Computed values

Calculations on trirutile-type Li2MoF6 with HSE06 hybrid DFT yield an electronic permittivity of 2.31, a refractive index of 1.52, a birefringence of 0.027, a reflectance below the gap of 0.042 and an electronic polarisability of 7.21 Å³ per formula unit.
Calculations on half-Heusler YAuSn with r2SCAN meta-GGA yield an electronic permittivity of 19.6, an ionic permittivity of 0.83, a refractive index of 4.43, a birefringence of 0.000, a reflectance below the gap of 0.399 and an electronic polarisability of 15.4 Å³ per formula unit.
Experimentally, SnO2 (P42/mnm) has an electronic permittivity of 4.1 (approximate value), a refractive index of 1.996 (tetragonal, at 589 nm) and a size of the birefringence of 0.096 (cassiterite, at 589 nm, mean value, natural mineral). Calculations on rutile SnO2 (space group P42/mnm, no. 136) with HSE06 hybrid DFT yield an electronic permittivity of 3.91, a refractive index of 1.98, a birefringence of 0.093, a reflectance below the gap of 0.108 and an electronic polarisability of 4.26 Å³ per formula unit.
With r²SCAN+U and HSE06, we obtain for Mg14MnCrO16 (space group Pmmm, no. 47) an electronic permittivity of 3.21, an ionic permittivity of 7.52, a refractive index of 1.79, a birefringence of 0.011, a reflectance below the gap of 0.080 and an electronic polarisability of 30.8 Å³ per formula unit.
Calculations on Sr2Sn (space group Pnma, no. 62) with r2SCAN meta-GGA yield an electronic permittivity of 13.4, an ionic permittivity of 10.3, a refractive index of 3.66, a birefringence of 0.123, a reflectance below the gap of 0.326 and an electronic polarisability of 22.1 Å³ per formula unit.
With HSE06 hybrid DFT, we obtain for MgCoMnO4 (space group P2/m, no. 10) an electronic permittivity of 4.46, a refractive index of 2.11, a birefringence of 0.551, a reflectance below the gap of 0.128 and an electronic polarisability of 9.37 Å³ per formula unit.
Calculations on ZnP4 (space group P41212, no. 92) with HSE06 hybrid DFT yield an electronic permittivity of 11.6, a refractive index of 3.40, a birefringence of 0.039, a reflectance below the gap of 0.298 and an electronic polarisability of 17.0 Å³ per formula unit.
With HSE06 hybrid DFT, we obtain for ThTa2O7 (space group C2/m, no. 12) an electronic permittivity of 4.64, a refractive index of 2.15, a birefringence of 0.139, a reflectance below the gap of 0.134 and an electronic polarisability of 16.4 Å³ per formula unit.
Calculations on Ba2MnF6 (space group P-3m1, no. 164) with r²SCAN+U and HSE06 (remark: has imaginary modes) yield an electronic permittivity of 2.48, a refractive index of 1.57, a birefringence of 0.004, a reflectance below the gap of 0.050, an electronic polarisability of 10.7 Å³ per formula unit and a highest polar longitudinal frequency of 443 cm-1.
With HSE06 hybrid DFT, we obtain for Ba7Ca2Mn5O20 (space group R-3m, no. 166) an electronic permittivity of 4.06, a refractive index of 2.01, a birefringence of 0.111, a reflectance below the gap of 0.113 and an electronic polarisability of 60.6 Å³ per formula unit.
Calculations on SrZrV2O8 (space group C2/m, no. 12) with HSE06 hybrid DFT yield an electronic permittivity of 3.47, a refractive index of 1.86, a birefringence of 0.082, a reflectance below the gap of 0.091 and an electronic polarisability of 20.0 Å³ per formula unit.
With r2SCAN meta-GGA, we obtain for InPF6 (space group R-3m, no. 166) an electronic permittivity of 2.32, a refractive index of 1.52, a birefringence of 0.007, a reflectance below the gap of 0.043, an electronic polarisability of 8.76 Å³ per formula unit and a highest polar longitudinal frequency of 898 cm-1.
With r2SCAN meta-GGA, we obtain for Ag2Pd(SO4)2 (space group P-1, no. 2) an electronic permittivity of 3.62, an ionic permittivity of 3.06, a refractive index of 1.90, a birefringence of 0.370, a reflectance below the gap of 0.097 and an electronic polarisability of 20.6 Å³ per formula unit.
With HSE06 hybrid DFT, we obtain for MgCoF5 (space group C2/c, no. 15) an electronic permittivity of 2.32, a refractive index of 1.52, a birefringence of 0.071, a reflectance below the gap of 0.043 and an electronic polarisability of 6.10 Å³ per formula unit.
With r²SCAN and HSE06, we obtain for CaPtIrO6 (space group P-31c, no. 163) an electronic permittivity of 7.76, an ionic permittivity of 6.67, a refractive index of 2.78, a birefringence of 1.020, a reflectance below the gap of 0.222 and an electronic polarisability of 19.2 Å³ per formula unit.
Calculations on Ba3B2N4 (space group P212121, no. 19) with r2SCAN meta-GGA yield an electronic permittivity of 4.20, an ionic permittivity of 11.9, a refractive index of 2.05, a birefringence of 0.135, a reflectance below the gap of 0.118 and an electronic polarisability of 21.5 Å³ per formula unit.
Calculations on LaScGeO5 (space group C2/c, no. 15) with HSE06 hybrid DFT yield an electronic permittivity of 3.63, a refractive index of 1.91, a birefringence of 0.095, a reflectance below the gap of 0.097 and an electronic polarisability of 12.1 Å³ per formula unit.
With r²SCAN+U and PBEsol+U, we obtain for Sr3TiMo2O9 (space group C2, no. 5) an electronic permittivity of 7.97, an ionic permittivity of 33.3, a refractive index of 2.82, a birefringence of 0.452, a reflectance below the gap of 0.227 and an electronic polarisability of 31.6 Å³ per formula unit.
Calculations on MgSn2O5 (space group Cmcm, no. 63) with HSE06 hybrid DFT yield an electronic permittivity of 3.37, a refractive index of 1.84, a birefringence of 0.036, a reflectance below the gap of 0.087 and an electronic polarisability of 11.0 Å³ per formula unit.
With r2SCAN meta-GGA, we obtain for Ca2SiO3Cl2 (space group I4/m, no. 87) an electronic permittivity of 2.95, an ionic permittivity of 6.78, a refractive index of 1.72, a birefringence of 0.015, a reflectance below the gap of 0.070 and an electronic polarisability of 12.6 Å³ per formula unit.
With r²SCAN+U and HSE06, we obtain for Cs2KMn3F12 (space group C2/c, no. 15) an electronic permittivity of 2.28, an ionic permittivity of 4.59, a refractive index of 1.51, a birefringence of 0.024, a reflectance below the gap of 0.041 and an electronic polarisability of 21.3 Å³ per formula unit.
Calculations on Sr2SnO4 (space group P42/ncm, no. 138) with HSE06 hybrid DFT yield an electronic permittivity of 3.49, a refractive index of 1.87, a birefringence of 0.005, a reflectance below the gap of 0.092 and an electronic polarisability of 11.3 Å³ per formula unit.
Calculations on La6BO6N3 (space group Cmcm) with r2SCAN meta-GGA (remark: has imaginary modes) yield an electronic permittivity of 5.10, a refractive index of 2.26, a birefringence of 0.033, a reflectance below the gap of 0.149, an electronic polarisability of 34.7 Å³ per formula unit and a highest polar longitudinal frequency of 1131 cm-1.
Calculations on 1:2 ordered perovskite Ba3MgNb2O9 with HSE06 hybrid DFT yield an electronic permittivity of 4.26, a refractive index of 2.06, a birefringence of 0.028, a reflectance below the gap of 0.121 and an electronic polarisability of 25.6 Å³ per formula unit.